Simulation summary

- InAt3 (C2/m, no. 12): PET-MAD-S 1.6+D3(BJ) (machine-learned potential) lowest Γ-point phonon frequency excluding acoustic modes (imaginary reported as negative) 27.94 cm^-1
- NaF3 (R-3m): vdW-DF2 atomic volume 16.2 Å³/atom